Simulation summary

Q: What does r2SCAN give for a near-interface V_O at the 4H-SiC(11-20)/SiO2 interface (within a-SiO2, 3.9 Å beyond interface 1, first shell of 2 Si) (remark: one site in one model; one charge is only metastable; the same calculation in HSE06 missed its lab check)?
A: The trap energy E_T − E_V for the +1/0 transition, with E_V of 4H-SiC is -1.81 eV.

Q: What does HSE06 give for a near-interface V_O at the 4H-SiC(0001)/Al2O3 interface (amorphous Al2O3 on 4H-SiC(000-1) (C face), interface no. 2, 1.8 Å from the interface into the Al2O3, site with 3 Al nearest neighbours) (remark: one site in one model; the glass itself may hold the carrier; not converged with the cell's size; this method missed its lab check)?
A: The trap energy E_T − E_V for the -1/-2 transition, with E_V of 4H-SiC is 2.90 eV, the -1/-2 charge-transition level with respect to the 4H-SiC CBM, positive below it is 0.23 eV, the (-1/-2) charge transition level above the VBM of amorphous Al2O3 is 5.18 eV and the E_C − E_t (-1/-2, a-Al2O3) is 0.26 eV.